First-principles data

According to DFT (PBE), MgZnSe2 [P-4m2] has an excess enthalpy over a mechanical mixture of F-43m ZnSe and F-43m MgSe of 13.81 meV/atom.